{"formula": "clean copper (111) surface", "case": "reaction Hf(NMe2)4 → C8H23HfN4* + H* (by C-H scission; Hf(NMe2)4 = tetrakis(dimethylamido)hafnium) at a full inhibitor layer of 1,3-diisopropylimidazol-2-ylidene (bound by IiPr → IiPr*; 1.3 per nm²), less one molecule per cell,, 1.48 nm² surface unit cell, gas-phase pressure of 10 Pa", "xc": "transition-state theory on optB88-vdW//r2SCAN+rVV10", "remark": "not checked against measurements; an unconfirmed saddle; with estimated vibrations", "Arrhenius activation energy of the reaction from the adsorbed state at 250 °C [eV]": 0.76, "log10(k/s⁻¹) from the adsorbed state at 250 °C": 5.8, "lg of the reactive collision probability at the surface at 250 °C": -4.6}
{"formula": "clean tungsten (110) surface", "case": "reaction Hf(OtBu)4 → C16H35HfO4* + H* (by C-H scission; Hf(OtBu)4 = tetrakis(tert-butoxo)hafnium) at a full inhibitor layer of butanethiol (bound by BuSH → C4H9S* + ½ H2; 6.1 per nm²), less one molecule per cell,, 1.48 nm² supercell", "xc": "r2SCAN+rVV10", "remark": "the reference layer relaxed to a lower form", "transition-state Bader charge of the reacting W atom [e]": 0.24, "transition-state Bader charge of the reacting C atom [e]": -0.18, "transition-state Bader charge of the reacting H atom [e]": -0.24}
{"formula": "amorphous SiO2 film surface with an areal OH density of 4.1/nm²", "case": "reaction Si(OH)(OtBu)3 → C12H27O4Si* + H* (by O-H scission; Si(OH)(OtBu)3 = tris(tert-butoxy)(hydroxy)silane) at a full inhibitor layer of (dimethylamino)trimethylsilane (bound by SiMe3(NMe2) + H* → SiC3H9* + C2H7N; 2.8 per nm²), less one molecule per cell,, 1.45 nm² supercell", "xc": "ωB97M-V//r2SCAN+rVV10", "remark": "not checked against measurements; one patch of a glass that a learned potential made; the slab has a lower form", "TS energy relative to separated reactants [eV]": 0.63, "activation energy E_a referenced to the adsorbed state [eV]": 1.67, "ΔE_TS, inhibited minus uninhibited surface, each at its best site [eV]": 0.89, "final-state energy with products adsorbed, relative to reactants at infinite separation [eV]": -1.21}
{"formula": "bare TiN(100) surface", "case": "inhibitor layer of 1-hexene (bound by BuCHCH2 → C6H11* + ½ H2), 1.78 nm² supercell", "xc": "RPBE//r2SCAN+rVV10", "remark": "r2SCAN+rVV10 missed its lab check on layers' densities and losses; this layer may not form", "reaction energy per added molecule from 0 to 0.6 per nm² [eV]": 0.84}
{"formula": "a-HfO2 with 6.7 F/nm²", "case": "reaction F* + MoOCl4 → Cl* + MoOFCl3, 1.19 nm² surface unit cell, gas-phase pressure of 10 Pa", "xc": "transition-state theory on rev-vdW-DF2//r2SCAN+rVV10", "remark": "this method missed its lab check on sticking probabilities; one patch of a glass that a learned potential made; the slab has a lower form; with estimated vibrations", "log10 of the net turnover frequency in s⁻¹ at 150 °C, neglecting competing reactions": 0.1, "log10 of the net turnover frequency in s⁻¹ at 250 °C, neglecting competing reactions": 0.4, "log10 of the net turnover frequency in s⁻¹ at 350 °C, neglecting competing reactions": 0.2, "log10 of the net turnover frequency in s⁻¹ at 450 °C, neglecting competing reactions": 0.1}
{"formula": "clean ruthenium (10-10) surface", "case": "reaction Ru(EtCp)2 → Ru(EtCp)* + EtCp* (Ru(EtCp)2 = bis(ethylcyclopentadienyl)ruthenium), 0.92 nm² surface unit cell, gas-phase pressure of 10 Pa", "xc": "transition-state theory on optB88-vdW//r2SCAN+rVV10", "remark": "r2SCAN+rVV10 missed its lab check on sticking probabilities; a higher saddle may lie on the way; crowded by its periodic images; its electronic state is in doubt; r2SCAN+rVV10's magnetism here may be an artefact; the adsorbed molecule has a nearly broken bond; the saddle may be that of another motion; with estimated vibrations", "log10(k/s⁻¹) from the adsorbed state at 250 °C": 6.8}